First-principles data

Task: estimate the optPBE-vdW result for Hf₅C₃Sn₂ [C2/m].
Answer: density of states N(E) averaged over approximately EF ± 0.4 eV 0.281 states/eV per atom

Task: estimate the PBEsol result for a neutral oxygen vacancy (VO) in CoSrO₂Br [Cmcm] (30-atom supercell).
Answer: density of states N(E) averaged over approximately EF ± 0.4 eV 0.428 states/eV per atom, spin polarization P close to the Fermi level -90.73 %, total spin moment per cell 12 μ_B and largest local magnetic moment (spin contribution) 1.680 μ_B

Q: What does optPBE-vdW give for a neutral palladium vacancy (VPd) (site 4 of 4) in Cu₂Pd₉Mg [P4/mmm] (48-atom supercell)?
A: The density of states N(E) averaged over approximately EF ± 0.4 eV is 0.900 states/eV per atom.

Task: estimate the HSE06 result for a neutral ruthenium-on-vanadium antisite (Ru_V) (site 2 of 2) in IrRu₅V₂ [Amm2] (32-atom supercell).
Answer: density of states N(E) averaged over approximately EF ± 0.4 eV 0.844 states/eV per atom